amorphous SiO2 with 4.1 OH per nm², reaction Mo(CO)6 → Mo(CO)5* + CO at a full inhibitor layer of bis(dimethylamino)dimethylsilane (bound by SiMe2(NMe2)2 + H* → SiC4H12N* + C2H7N; 2.1 per nm²), less one molecule per cell,, 1.45 nm² cell, gas at 10 Pa; transition-state theory on r2SCAN+rVV10 (remark: not checked against measurements; one patch of a glass that a learned potential made; the reference layer relaxed to a lower form; the slab has a lower form; with estimated vibrations); Arrhenius parameter Ea for the rate constant from the adsorbed state at 250 °C: 1.41 eV; log10 of the frequency factor for reaction of the adsorbed molecule in s⁻¹ at 250 °C: 12.8; log10 of the first-order rate constant for reaction of the adsorbed species, in s⁻¹, at 250 °C: -0.8; log10 of the reverse rate constant in s⁻¹ at 250 °C: 10.7; Arrhenius desorption energy E_des of the gaseous product, T = 250 °C: 0.11 eV; log10 of the attempt frequency for desorption of the volatile product in s⁻¹ at 250 °C: 13.5
a-InGaZnO4 (low density, 4.75 g/cc), Ga atom (neighbours O at 1.84, 1.84, 1.84 and 1.88 Å; nearest metal In at 2.94 Å; 4.23 Å from the defect) at an O vacancy holding one H (charge 0; as H on metal; the missing O was bonded to 2 In and 1 Ga; nearest metals Ga at 1.8 Å, In at 2.2 Å, In at 2.4 Å, Ga at 3.3 Å and Zn at 3.3 Å); LAK on r2SCAN geometries (remark: a learned potential made the glass; it may ionize in a larger cell; this form is never the stable one in HSE06); atomic s spin population ρs in the PAW sphere: 0.011 electrons; α minus β p-electron population in the atom's PAW sphere: 0.008 electrons; nd↑ − nd↓ in the atom's PAW sphere: 0.001 electrons
monoclinic hafnium(IV) oxide in No. 14, (Sn_{Hf}–Sn_{Hf}) defect complex, charge state 0; DFT-r2SCAN (remark: such values missed their lab check, which had only other elements); initial-state Hf 4f BE shift vs. pristine bulk (one atom, 3.2 Å from defect center): 0.03 eV; initial-state Hf 4f BE shift vs. pristine bulk (one atom, 4.2 Å from defect center): -0.12 eV; initial-state Hf 4f BE shift vs. pristine bulk (one atom, 4.4 Å from defect center): -0.04 eV
β-Si3N4(0001) with 6.0 NH2 and 6.0 NH per nm², Hf atom (in C3H9HfO3; bonded to 3 O, and to 4 N of the surface) of the adsorbed product of the step N-H* + Hf(OMe)4 → N-Hf(OMe)3* + MeOH, coverage 0.67 per nm²; r2SCAN ΔSCF on r2SCAN+rVV10 geometries (remark: its lab check passed, but had no case like this; its calibration, in a metal, may not carry over; the product may have lower forms; less sure for a transition metal in a compound); Hf 4f7/2 BE (vs. E_vac of the adsorbate-free surface, one-point calibration to experiment): 19.53 eV
Lu-doped, O-deficient tetragonal Hf0.5Zr0.5O2 (P42/nmc) with Lu on 6.25% of cation sites and compensating vacancies on 1.56% of O sites, lattice-matched to the polar phase's (001) plane under -2% biaxial strain, own minimum-energy orientation, cation disorder from a single Hf15Zr15Lu2O63 SQS; r2SCAN+rVV10; effective CN of O: 3.5; mean bond length of oxygen atoms: 2.148 Å
NF3 on unpassivated, bare Ir(111), non-dissociative adsorption, θ = 0.98 nm⁻²; rev-vdW-DF2 (remark: at best metastable, as a reacted form is lower in r2SCAN+rVV10); shortest interfacial N-Ir bond, adsorbate N to substrate Ir: 1.98 Å
tungsten-containing [1-10] symmetric tilt boundary Σ11(113) in bcc molybdenum, on Mo sites, solute coverage 1.01 atoms/nm²; PBEsol + Landauer transport (remark: the same calculation in r2SCAN missed its lab check on pure metals' clean boundaries; the solute hardly binds there; the solute's site lies off the boundary plane; may not be converged); change in specific resistance relative to the clean grain boundary: 0.006 fΩ m²; resistance-area product: 0.823 fΩ m²; R̄: 50.9 %; Landauer conductance per unit area: 0.6185 ×10¹⁵ S/m²
bare ZrN(100), etch step Cl2(g) → 2 Cl (each on 1 Zr) (Cl2 breaking its Cl-Cl bond), 1.36 nm² cell; RPBE//r2SCAN+rVV10 (remark: not checked against measurements; its electronic state is in doubt); E(product) − E(separated reactants): -5.89 eV
Ru(0001) with one hcp-bound O atom per four top-layer Ru atoms (2×2 periodicity), F atom (bonded to Ru of the surface; one of 2 alike) of reacted XeF2 (split into Xe (on Ru) and 2 × F (on Ru)), areal coverage of 0.99 per square nanometer; PBEsol ΔSCF on r2SCAN+rVV10 geometries (remark: its lab check passed, but had no case like this; other products may be lower); fluorine 1s electron binding energy below the Fermi level after calibration against a single experimental peak: 682.19 eV
MoOCl4 + SiCl2 → MoO(SiCl3)Cl3 (insertion, gas phase); ωB97X-D3(BJ); ΔSr(T = 298 K, P = 1 bar): -170.1 J/(mol K); zero-point energy correction to the reaction enthalpy: 6.4 kJ/mol
a-Al2O3 with 7.2 OH/nm², etch step HF(g) → F (on 1 Al) + H (on 1 O) (HF splitting its H-F bond, starting over Al and O), surface unit cell of 1.11 nm²; HSE06-D3(BJ)//r2SCAN+rVV10 (remark: not checked against measurements; one patch of a glass that a learned potential made; the surface is metastable, as it has a lower form); reactant adsorption energy before reaction (negative means binding): -0.95 eV; E(product) − E(separated reactants): -0.94 eV; reaction energy ΔE for the same dissociation step (most stable product found relative to the isolated reactants, possibly bonded differently than in the equation): -1.16 eV
amorphous 1:1:2 indium-gallium-zinc oxide, In atom (bonded to 4 O at 2.04 to 2.13 Å), quenched, defect-free, sample ID 1; r2SCAN with semicore states (remark: such values missed their lab check, which had only other elements; a learned potential made the glass); ¹¹⁵In NMR quadrupolar coupling parameter C_Q: -301 MHz
2H-MoTe2 (P63/mmc) with Ta on 3.12% of the Mo sites (4.1×10²⁰ cm⁻³), bulk layered crystal, periodic array of neutral dopants, at the undoped r2SCAN+rVV10 lattice, no spin-orbit coupling; r2SCAN on r2SCAN+rVV10 geometries (remark: not checked against measurements); change in VBM energy due to doping, with the host atom cores as reference: 0.037 eV; valence-band-edge spectral weight after doping: 96 %; Ta character at the top of the valence band: 2.5 %; doping-induced conduction band edge shift (aligned at the host cores): 0.021 eV; CBM spectral weight: 98 %; tantalum character of the conduction band edge: 0.7 %
one Pd atom on free-standing monolayer 1H-MoS2 with two neighbouring S vacancies in the upper face; r2SCAN+rVV10 (remark: not checked against measurements); permeation barrier through the sheet from the upper side, relative to the adsorption site where the atom lands: 4.58 eV; through-layer migration barrier for an atom landing on the lower face, relative to its landing site: 2.87 eV
4H-carborundum in No. 186, (Ti_{Si}–V_{C}) defect complex, 4H polytype, charge -1, spin 1/2, on the hexagonal site of C and the quasi-cubic site of Si, about Cs symmetry, nucleus: Si with 4 C at 1.88 to 1.89 Å, 5.18 Å from the atom with the most spin, mean of 2 alike; DD-PBE0 on HSE06 geometries; Voronoi spin population of the atom: 0.019 electrons
NbPS in No. 71, r²SCAN geometry, a < b < c setting; r2SCAN + spin-orbit coupling + Boltzmann transport with a constant mean free path (remark: the same calculation in r2SCAN missed its lab check; so anisotropic that a polycrystal's value can lie far from the mean); initial slope dρ_H/dB of the ordinary Hall resistivity for B ∥ a at 295 K (negative if electron-like): 2.17 ×10⁻¹⁰ m³/C; ordinary RH (B ∥ b, B → 0, 295 K): -14.1 ×10⁻¹⁰ m³/C; normal Hall coefficient at 295 K in a weak magnetic field parallel to c (negative for n-type conduction): -2.25 ×10⁻¹⁰ m³/C; ordinary Hall effect (OHE) coefficient averaged over orientations at 295 K (weak field, negative for electrons): -4.71 ×10⁻¹⁰ m³/C
clean Ru(0001) compared with amorphous HfO2 with an OH density of 6.7 nm⁻², initial uptake of HfCl4 after the inhibitor trimethylamine (100 Pa; a layer with a one-molecule gap in each cell wherever it stays), partial pressure of the precursor: 10 Pa; transition-state theory on optB88-vdW//r2SCAN+rVV10 (no better than guessing on published processes) (remark: r2SCAN+rVV10 missed its lab check on sticking probabilities; first steps on ideal surfaces, not a film's selectivity; one patch of a glass that a learned potential made; this approach missed its lab check on selectivity; uptake on HfO2 may be too high; uptake on Ru(0001) may be too high); orders of magnitude by which uptake on Ru(0001) is faster than on HfO2 at 150 °C: 0.0; orders of magnitude by which uptake on Ru(0001) is faster than on HfO2 at 250 °C: 0.0
one substitutional fluorine atom on the titanium sublattice 2.8 Å beneath the Si/Ti-terminated (131) facet of TiSi2 in the C54 structure, cell edges a₀ < b₀ < c₀, F sits off the site in the optimized structure; rev-vdW-DF2 (remark: this method missed its lab check on pure metals; a host atom moved far off its site; reference state: a host atom moved far off its site); segregation energy ΔE_seg referenced to a like site 4.6 Å beneath the surface (negative values favour this site): -0.40 eV
dissociative electron attachment to gas-phase Co(PF3)3 forming PF3⁻ and Co(PF3)2; ωB97M-V//ωB97X-D3(BJ) (remark: not checked against measurements; the double hybrid and the other functionals disagree); thermodynamic energy threshold E_thr at 0 K: 1.80 eV
zirconium boride (ZrB2) in No. 191, AlB2-type crystal, [1-100] shear loading on (0001), cell otherwise free to relax; DFT-r2SCAN; length of the most stretched Zr–B bond at 0% shear strain: 2.549 Å; length of the most stretched Zr–B bond at 1.4% shear strain: 2.567 Å; length of the most stretched Zr–B bond at 3.5% shear strain: 2.596 Å; length of the most stretched Zr–B bond at 7% shear strain: 2.648 Å; length of the most stretched Zr–B bond at 10.5% shear strain: 2.704 Å; length of the most stretched Zr–B bond at 14% shear strain: 2.763 Å
Cu3Au-type HfRh3, cell and coordinates from the r²SCAN meta-GGA; DFT-PBEsol; areal ballistic conductance for transport normal to the (001) plane: 1.04 ×10¹⁵ S/m²; areal ballistic conductance for transport normal to the (110) plane: 1.03 ×10¹⁵ S/m²; areal ballistic conductance for transport normal to the (111) plane: 1.06 ×10¹⁵ S/m²
ZrO2 in the polar orthorhombic Pca2_1 phase, (011) film, biaxial in-plane strain of +3%; HSE06 on r2SCAN+rVV10 geometries (remark: not checked against measurements); computed energy gap: 5.48 eV
ruthenium monoaluminide (RuAl) in No. 221, isolated 1.48 nm thick (110) slab, conduction along [1-10] at 300 K, 7 atomic planes thick; PBEsol on rescaled r2SCAN geometries (remark: not checked against measurements; functionals differ widely on its moments); conductance per unit width in the ballistic limit: 17.2 G₀/nm; area-normalized ballistic conductance: 0.903 ×10¹⁵ S/m²; bulk-normalized ballistic conductance per area: 0.659; σ/σ_bulk in the constant relaxation time approximation with τ = τ_bulk: 0.534
amorphous-like RuO2 layer on Ru(0001) with 3.8 surface OH per nm² (modelling Ru's native oxide), tetrakis(dimethylamido)hafnium adsorbed on a full inhibitor layer of aniline (bound by aniline + OH* → C6H6N* + H2O; 3.8 per nm²), less one molecule per cell,, 1.57 nm² surface unit cell; rev-vdW-DF2//r2SCAN+rVV10 (remark: not checked against measurements; its electronic state is in doubt; one patch of a glass that a learned potential made); molecular adsorption energy, E(surface + molecule) − E(surface) − E(molecule): -0.82 eV
bare Rh(111), reaction BuSH → SBu* + H* (by S-H scission; BuSH = butanethiol), 0.99 nm² cell, gas at 10 Pa; transition-state theory on optB88-vdW//r2SCAN+rVV10 (remark: r2SCAN+rVV10 missed its lab check on sticking probabilities; its electronic state is in doubt; r2SCAN+rVV10's magnetism here may be an artefact); base-10 logarithm of the per-site net rate in s⁻¹ at 150 °C, assuming no competing reactions: 4.4; base-10 logarithm of the per-site net rate in s⁻¹ at 250 °C, assuming no competing reactions: 4.4; base-10 logarithm of the per-site net rate in s⁻¹ at 350 °C, assuming no competing reactions: 4.3; base-10 logarithm of the per-site net rate in s⁻¹ at 450 °C, assuming no competing reactions: 4.3
zinc-blende aluminum monophosphide in No. 216, Ru_{Al} center; DFT-r2SCAN; net atomic charge of Ru from Bader analysis, defect charge state +1: 0.26 e; net atomic charge of Ru from Bader analysis, defect charge state 0: 0.23 e
HfZrO4 in Pc, Co on Hf's site, net spin 4 μB at charge -1 and 3 μB at charge -2; DFT-HSE06; mass-weighted structural difference ΔQ = (Σ mi ΔR_i²)^½ between charge states -1 and -2: 2.20 amu^½ Å; maximum atomic displacement between charge states -1 and -2: 0.17 Å
gas-phase BiF2 fragmenting into BiF and atomic fluorine; CCSD(T)//ωB97X-D3(BJ) (remark: not checked against measurements); D_0: 3.79 eV
the aqueous cleavage of the Si-Cl bond of Si(OH)3-Cl by F⁻, 3 further explicit waters, etchant at 1 mol/L, associative path; LC-ωPBE-D3(BJ)/SMD//B3LYP-D4 (remark: this method missed its lab check); Gibbs energy change ΔG for forming the prereaction complex from the separated reactants at 25 °C: 9.9 kJ/mol; relative Gibbs energy of TS1 (Si-F formation, 25 °C, separated reactants taken as zero): 34.6 kJ/mol; Gibbs energy of the addition intermediate at 25 °C measured from the isolated reactants: 4.9 kJ/mol; Gibbs free energy of TS2 (Si–Cl bond cleavage) relative to the separated reactants at 25 °C: 8.8 kJ/mol; relative free energy of the product complex (PC) at 25 °C, with the sum of the isolated reactants set to zero: -61.7 kJ/mol
diamond cubic elemental silicon, (Al_{Si}–Sb_{Si}) defect complex, charge 0, atom: Sb with 3 Si at 2.54 to 2.55 Å and 1 Al at 2.61 Å, part of the defect; r2SCAN ΔSCF (remark: such values missed their lab check, which had only other elements; one k-point can split like atoms by about 0.3 eV); Sb 3d core-level binding energy shift relative to substitutional Sb on the Si site in charge state +1: -0.66 eV; Sb 3d initial-state CLS vs. Sb_Si (q = +1): -0.69 eV; final-state screening term in ΔEB(Sb 3d) relative to Sb_Si(q = +1): 0.03 eV
solid Ru(C5H4F)2 (C5H4F has SMILES Fc1cc[cH-]c1), molecular crystal, SG P21/c, 4 f.u./primitive cell, hypothetical packing modeled on the Fe analog; PBE0-D4//rev-vdW-DF2 (remark: the same calculation in rev-vdW-DF2 missed its lab check on differences between like compounds; melting and decomposition are ignored; this method overstates metal-organics' vapor pressures, on average over tenfold); decadic logarithm of the saturation pressure p_sat in Pa at 25 °C: 2.0; decadic logarithm of the saturation pressure p_sat in Pa at 75 °C: 4.0; decadic logarithm of the saturation pressure p_sat in Pa at 125 °C: 5.4; sublimation point at 1 Torr: 301 K
hydroxylated (001) surface of anatase TiO2 with 4.7 terminal OH groups per nm², surface Ti atom (bonded to 5 O, and to N of the adsorbate; 1.4 Å below the adsorbate-free surface's top heavy atom) beside reacted Hf(NMe2)4 (turned into C8H25HfN4 (with H from the slab, on O and Ti)), areal coverage of 0.78 per square nanometer; r2SCAN on r2SCAN+rVV10 geometries (remark: the real surface's full reconstruction is left out; other products may be lower; less sure, as electrons probably drifted into a level that the hole pulls down); Bader charge of Ti with the core hole (hole charge included): 2.04 e